RPBE gives VZrP in Pnma (-1.5% isotropic strain within the (100) plane) a N(E) within ~0.4 eV of E_F of 0.501 states/eV per atom. PBEsol+SOC predicts that Mn₂AsCl in P4mm (+2.4% isotropic strain within the (001) plane) (remark: doubtful) has a N(E) within ~0.4 eV of E_F of 0.282 states/eV per atom.